DFT results

[r2SCAN] Heusler Co2TiSn: maximum phonon wavenumber = 284 cm⁻¹, ⟨ωph⟩ = 195 cm⁻¹, Debye temp. (from avg. phonon frequency) = 374 K, largest gap in the vibrational density of states (VDOS) = 0 cm⁻¹, vibrational zero-point energy = 36.3 meV per atom, gravimetric heat capacity at constant volume (298 K) = 0.324 J g⁻¹ K⁻¹
[r2SCAN] TlVO2(SO4)·3H2O in P21: maximum phonon wavenumber = 3682 cm⁻¹, frequency of the uppermost LO branch as q → 0 = 3682 cm⁻¹, ⟨ωph⟩ = 846 cm⁻¹, Debye temp. (from avg. phonon frequency) = 1623 K, largest gap in the vibrational density of states (VDOS) = 1364 cm⁻¹, vibrational zero-point energy = 157.3 meV per atom
[r2SCAN+U] CoB4O7 (cobalt tetraborate) in Cmcm: maximum phonon wavenumber = 1324 cm⁻¹, frequency of the uppermost LO branch as q → 0 = 1324 cm⁻¹, ⟨ωph⟩ = 656 cm⁻¹, Debye temp. (from avg. phonon frequency) = 1258 K, largest gap in the vibrational density of states (VDOS) = 0 cm⁻¹, vibrational zero-point energy = 122.0 meV per atom
[r2SCAN+rVV10] Cs3LaY2S6 in C2/m: maximum phonon wavenumber = 301 cm⁻¹, frequency of the uppermost LO branch as q → 0 = 301 cm⁻¹, ⟨ωph⟩ = 153 cm⁻¹, Debye temp. (from avg. phonon frequency) = 294 K, largest gap in the vibrational density of states (VDOS) = 20 cm⁻¹, vibrational zero-point energy = 28.5 meV per atom